Computed values

Q: What does PBE give for NiMo (R-3m, No. 166)?
A: The density of states within about 0.2 eV of the Fermi energy is 1.216 states/eV per atom and the avg. Fermi velocity vF is 4.186 10⁵ m/s.

Task: estimate the PBEsol result for hcp Fe (P63/mmc) (+1.5% biaxial strain in the (10-10) plane) (remark: doubtful).
Answer: density of states within about 0.2 eV of the Fermi energy 1.301 states/eV per atom and avg. Fermi velocity vF 3.525 10⁵ m/s

Task: estimate the rSCAN result for Ga4MgBa (Pmmm, No. 47).
Answer: density of states within about 0.2 eV of the Fermi energy 0.403 states/eV per atom

Task: estimate the PBEsol result for HgMg3Se2Te2 (Pmmm, No. 47) (remark: doubtful).
Answer: density of states within about 0.2 eV of the Fermi energy 0.176 states/eV per atom

Task: estimate the PBEsol result for NiPt2PdSi4 (Pm, No. 6) (under 2 GPa).
Answer: density of states within about 0.2 eV of the Fermi energy 0.265 states/eV per atom

Task: estimate the PBE result for PtPd2NiSi4 (Pm) (-2.4% biaxial strain in the (001) plane, other dimensions held).
Answer: density of states within about 0.2 eV of the Fermi energy 0.278 states/eV per atom, E(ε) − E(0) 19.93 meV atom⁻¹ and mean biaxial stress (tension positive) -9.745 GPa

Q: What does PBEsol give for Cu3BeO4 (P3m1, No. 156)?
A: The density of states within about 0.2 eV of the Fermi energy is 0.776 states/eV per atom, the spin polarization near EF is -1.79 % and the largest local magnetic moment (spin contribution) is 0.216 μB.

Q: What does BLYP give for NiCo2Si6 (I4/mmm, No. 139) (+1% [100] uniaxial strain)?
A: The density of states within about 0.2 eV of the Fermi energy is 0.261 states/eV per atom.

Q: What does r²SCAN+rVV10 give for TiCoNiSi6 (P3m1)?
A: The density of states within about 0.2 eV of the Fermi energy is 0.235 states/eV per atom.

Q: What does LDA give for SnPbTe3 (R3m, No. 160)?
A: The density of states within about 0.2 eV of the Fermi energy is 0.543 states/eV per atom.

Task: estimate the PBE result for WTiO4 (Cmmm).
Answer: density of states within about 0.2 eV of the Fermi energy 0.626 states/eV per atom

Q: What does PBE give for NbGa3 (I4/mmm) (at 15 GPa)?
A: The density of states within about 0.2 eV of the Fermi energy is 0.146 states/eV per atom.

Task: estimate the rVV10 result for Hf2N (P42/mnm) (+3% uniaxial strain along [001]).
Answer: density of states within about 0.2 eV of the Fermi energy 0.448 states/eV per atom

Task: estimate the WC result for NiPtCoFe (Pmmm, No. 47).
Answer: density of states within about 0.2 eV of the Fermi energy 0.716 states/eV per atom, avg. Fermi velocity vF 3.440 10⁵ m/s, spin polarization near EF -50.60 % and largest local magnetic moment (spin contribution) 2.927 μB

Task: estimate the PBEsol result for Ga2MnTa (Cmmm, No. 65).
Answer: density of states within about 0.2 eV of the Fermi energy 0.569 states/eV per atom, spin polarization near EF 8.58 % and largest local magnetic moment (spin contribution) 2.658 μB

Q: What does LDA+U give for AlCuO2 (P3m1, No. 156) (remark: doubtful)?
A: The density of states within about 0.2 eV of the Fermi energy is 0.105 states/eV per atom.

Task: estimate the LDA result for ZnHg3S2Se2 (I4/mmm, No. 139) (lattice fixed to that of Cd3ZnS2Se2).
Answer: density of states within about 0.2 eV of the Fermi energy 0.352 states/eV per atom

Task: estimate the PBEsol+SOC result for ZrTiN2 (P4/mmm, No. 123) (under 8 GPa).
Answer: density of states within about 0.2 eV of the Fermi energy 0.403 states/eV per atom and avg. Fermi velocity vF 7.541 10⁵ m/s

Q: What does PBE give for PbZr2CGe2 (I-4m2) (on the lattice of SnZr2CGe2) (remark: doubtful)?
A: The density of states within about 0.2 eV of the Fermi energy is 0.406 states/eV per atom.

Task: estimate the LDA result for Sb2Ga3As5 (Cm) (remark: doubtful: the cells may differ in a second way, such as a distortion that only some of them made, so their differences needn't come from the stated change).
Answer: density of states within about 0.2 eV of the Fermi energy 0.242 states/eV per atom

Task: estimate the PBE result for ThCr2Si2-type PrCo2Si2 (I4/mmm) (+0.8% biaxial strain in the (001) plane).
Answer: density of states within about 0.2 eV of the Fermi energy 1.438 states/eV per atom, largest local magnetic moment (spin contribution) 1.852 μB and mean biaxial stress (tension positive) 0.162 GPa

Q: What does PBE give for MgAuTa2 (Pmmm, No. 47) (lattice fixed to that of Ta2AuAg)?
A: The density of states within about 0.2 eV of the Fermi energy is 0.825 states/eV per atom and the avg. Fermi velocity vF is 3.526 10⁵ m/s.

Task: estimate the PBE result for Fe2Co7Ni (P3m1) (+4.5% biaxial strain in the (0001) plane, other dimensions held).
Answer: density of states within about 0.2 eV of the Fermi energy 1.158 states/eV per atom, spin polarization near EF -72.02 %, largest local magnetic moment (spin contribution) 2.654 μB, E(ε) − E(0) 56.52 meV atom⁻¹ and mean biaxial stress (tension positive) 16.04 GPa

Q: What does PBE give for PdCo2 (I4/mmm, No. 139)?
A: The density of states within about 0.2 eV of the Fermi energy is 0.908 states/eV per atom, the avg. Fermi velocity vF is 3.607 10⁵ m/s, the spin polarization near EF is -64.01 %, the largest local magnetic moment (spin contribution) is 1.778 μB, the direction-averaged Drude plasma frequency is 6.207 eV and the intraband plasma frequency ωp (E ∥ ab) is 6.601 eV.

Task: estimate the PBE result for NbTaZrN3 (Imm2, No. 44) (+1% [100] uniaxial strain).
Answer: density of states within about 0.2 eV of the Fermi energy 0.389 states/eV per atom, E(ε) − E(0) 1.245 meV atom⁻¹ and uniaxial normal stress (compression negative) 3.420 GPa

Task: estimate the r2SCAN result for CoSbS2Te2 (P-6m2, No. 187).
Answer: density of states within about 0.2 eV of the Fermi energy 0.519 states/eV per atom

Q: What does r2SCAN give for Al5Ni (C2/m, No. 12)?
A: The density of states within about 0.2 eV of the Fermi energy is 0.364 states/eV per atom.

Task: estimate the GFN1-xTB (tight binding) result for an ultrathin sheet of WS2 (+3% uniaxial strain along the shortest lattice vector).
Answer: density of states within about 0.2 eV of the Fermi energy 0.309 states/eV per atom, E(ε) − E(0) 6.173 meV atom⁻¹ and in-plane uniaxial stress (+ tensile, − compressive) 1.981 N/m

Task: estimate the SCAN result for NbGe2Sb (R3m, No. 160) (lattice fixed to that of VGe2Sb).
Answer: density of states within about 0.2 eV of the Fermi energy 0.457 states/eV per atom and avg. Fermi velocity vF 4.091 10⁵ m/s

Task: estimate the LDA result for SnTiSe4 (P2/m, No. 10).
Answer: density of states within about 0.2 eV of the Fermi energy 0.328 states/eV per atom

Task: estimate the LDA (VWN) result for TaRuO4 (Cmmm, No. 65).
Answer: density of states within about 0.2 eV of the Fermi energy 0.653 states/eV per atom, spin polarization near EF -39.75 % and largest local magnetic moment (spin contribution) 0.525 μB

Task: estimate the PBE result for Ti2CS (P63/mmc, No. 194).
Answer: density of states within about 0.2 eV of the Fermi energy 0.269 states/eV per atom